Simulation summary

Crystal & Space group & Case & Theory & Remark & Result \\
\hline
a-InGaZnO₄ at a low density of 5.24 g/cm³ & - & O atom (bonded to 1 In and 2 Ga; 2.73 Å from the defect) at interstitial H (charge -1; as a hydroxyl; nearest metals In at 2.6 Å, Zn at 2.6 Å, Ga at 3.0 Å, Ga at 3.0 Å and Ga at 3.1 Å) & r2SCAN & such values missed their lab check; a learned potential made the glass; metals trap two of the electrons, and in HSE06 such forms are almost never as stable as charge +1 & nuclear quadrupole coupling constant C_Q of ¹⁷O 4.62 MHz; asymmetry parameter of the nuclear quadrupole interaction 0.79 \\
amorphous InGaO_x (In/Ga = 1/1) & - & O atom (bonded to 4 In; 3.76 Å from the defect) at an O vacancy (charge +2; the missing O was bonded to 2 In and 1 Ga; nearest metals Ga at 2.5 Å, In at 2.5 Å, In at 2.6 Å, Ga at 2.7 Å and In at 3.4 Å) & LAK on r²SCAN geometries & such values missed their lab check; a learned potential made the glass & nuclear quadrupole coupling constant C_Q of ¹⁷O 2.58 MHz \\
TiI4 adsorbed on β-Si3N4(0001) with 6.0 NH2 and 6.0 NH per nm² & - & coverage 0.67 per nm², intact & r²SCAN+rVV10 & a bond of the surface opens & deformation energy of the surface 2.43 eV; adsorbate strain energy (distortion/interaction analysis) 2.37 eV; interaction energy between the distorted adsorbate and distorted surface -5.66 eV; non-local van der Waals contribution to the adsorption energy -0.60 eV; change in zero-point energy upon adsorption 0.01 eV; highest harmonic wavenumber of the adsorbate 407 cm-1 \\
amorphous In-Ga-Zn oxide (In:Ga:Zn = 2:2:1) & - & O atom (bonded to 4 In; 2.94 Å from the defect) at interstitial H (charge +1; as a hydroxyl; nearest metals In at 2.6 Å, Ga at 2.6 Å, In at 2.7 Å, Ga at 2.7 Å and Ga at 3.0 Å) & HSE06 on r²SCAN geometries & such values missed their lab check; a learned potential made the glass & nuclear quadrupole coupling constant C_Q of ¹⁷O 3.29 MHz \\
reaction InO(OH)(g) + e⁻ → In(OH)⁺(g) + O(g) + 2e⁻ & - & - & B2GP-PLYP-D3(BJ)//ωB97X-D3(BJ) & not checked against measurements & thermochemical reaction threshold ΔE(0 K) 11.49 eV \\
amorphous oxide with a metal composition of In:Ga:Zn = 2:3:1 & - & O atom (of a hydroxyl; neighbours Ga at 1.91 Å (which has 5 O), In at 2.16 Å (6 O); H at 0.979 Å; 0.98 Å from the defect) at interstitial H (charge +1; as a hydroxyl; nearest metals Ga at 2.4 Å, Ga at 2.7 Å, In at 2.7 Å, Zn at 2.8 Å and Ga at 2.9 Å) & HSE06 on r²SCAN geometries & such values missed their lab check; a learned potential made the glass; the sign means little, as η is near 1 & nuclear quadrupole coupling constant C_Q of ¹⁷O -5.76 MHz; asymmetry parameter of the nuclear quadrupole interaction 0.93 \\
HF-induced Si–N scission of Si(OSiH₃)₂(OH)-NHSiH₃ (SiON cluster model) in water & - & with 3 extra explicit water molecules and 1 M etchant, via an associative route & ωB97M-V/SMD//B3LYP-D4 & this method missed its lab check; in ωB97M-V/SMD it lies below a neighboring minimum, so is no barrier from that side & relative free energy of the second transition structure (H transfer) at 25 °C, with the sum of the isolated reactants set to zero 45.8 kJ mol⁻¹ \\
orthorhombic Ge₂Ni & Cmce & crystal structure from r²SCAN, lattice constants ordered c < b < a & LAK & - & ρλ along the a axis at constant λ 19.7 ×10⁻¹⁶ Ω m²; (ρ₀λ)_b, constant mean free path 10.9 ×10⁻¹⁶ Ω m²; resistivity–mean free path product for transport along c, constant-λ approximation 10.9 ×10⁻¹⁶ Ω m²; ρ×λ figure of merit (constant mean free path, from the isotropic average of the conductivity tensor) 12.8 ×10⁻¹⁶ Ω m² \\
Ce:HfO₂ in the antipolar Pbca phase, 6.25 cation% Ce & - & epitaxially strained to the (111) plane of the polar phase at +2% biaxial strain, in its own lowest-energy orientation, single Hf₃₀Ce₂O₆₄ SQS & r2SCAN & not checked against measurements & shortest lattice parameter of the pseudocubic cell 5.092 angstrom; median of the three pseudocubic lattice parameters 5.125 angstrom; longest pseudocubic lattice constant 5.293 angstrom \\
one N atom replacing one O atom in amorphous In-Zn oxide (In:Zn atomic ratio 1:2) & - & at an O site with original Zn–O bond lengths of 1.88, 1.92, 1.94 and 2.12 Å & HISS & a learned potential made the glass; not checked against measurements, and a related check on crystals missed; one site in one model & reaction energy ΔE for V_O (charge 0) + ½N₂ → filled site (charge -1) with EF at the conduction band minimum (negative if favourable) 0.37 eV; reaction energy ΔE for V_O (charge +2) + ½N₂ → filled site (charge -1) with EF at the conduction band minimum (negative if favourable) 0.65 eV \\
O-terminated TiN(111) with 1 ML O on the sites of the next N layer and H on 1/3 of the O atoms & - & full inhibitor layer of bis(dimethylamino)dimethylsilane (bound by SiMe2(NMe2)2 + H* → SiC4H12N* + C2H7N), 1.62 nm² periodic slab, molecular surface concentration 1.8 nm⁻² & r²SCAN+rVV10 & sensitive to the site; some protons have moved; this layer may not form & mean surface-adsorbate Si-O bond length 1.66 angstrom; mean charge of a molecule's largest adsorbed fragment from Bader analysis 1.39 e; dipole moment change per cell with respect to the uninhibited surface (positive end outward = positive) 1.03 e Å \\
the gas-phase dissociation IrF2(OH) → IrF2 + OH & - & - & r²SCAN-D4//ωB97X-D3(BJ) & not checked against measurements & bond dissociation energy at 0 K 3.07 eV \\
amorphous oxide with a metal composition of In:Ga:Zn = 3:2:1 & - & In atom (bonded to 5 O and 1 H; to 5 O without the defect; 2.00 Å from the defect) at interstitial H (charge -1; as H on metal; nearest metals In at 1.9 Å, In at 2.0 Å, Ga at 2.8 Å, Ga at 3.0 Å and In at 3.5 Å) & HSE06 on r²SCAN geometries & such values missed their lab check, which had only other elements; a learned potential made the glass; the structure isn't a minimum in HSE06; usually not the lowest form at this charge & indium-115 quadrupolar coupling C_Q -159 MHz \\
decomposition of surface-bound Ni(CH₂CHCH₂)(CH₂CCH₂) to surface-bound Ni(CH₂CHCH₂) and CH₂CCH₂ on silicon-terminated NiSi₂(111) & - & - & rev-vdW-DF2 & - & length of the breaking Ni-C bond in the transition state 2.09 angstrom; ν_imag of the transition state (magnitude, slab frozen) 24 cm-1; net Bader charge of the adsorbate at the transition state -1.45 e; ΔE_ZPE‡ for the forward reaction -0.04 eV \\
the reaction Si(CH3)2(N(C(CH3)(NCH3))(CH3))* → Si(CH3)(N(C(CH3)(NCH3))(CH3))* + CH3* on Ru(0001) & - & - & rev-vdW-DF2 & not checked against measurements & energy change of the surface reaction, each species adsorbed on its own -0.52 eV \\
gas-phase reaction Zr(iBu)Cl3 → ZrHCl3 + Me2C=CH2 & - & - & CCSD(T)//PBE0-D3(BJ) & not checked against measurements; the saddle lies below the separated products & ΔH^‡(298 K), single step 99.5 kJ mol⁻¹ \\